DFT results

| crystal | symmetry | method | computed band-gap energy [eV] |
|---|---|---|---|
| GaPOS3 | P1, triclinic | r²SCAN | 3.37 |
| Pd4Pt2Sn | C2/m, monoclinic | HSE06 | 0.00 |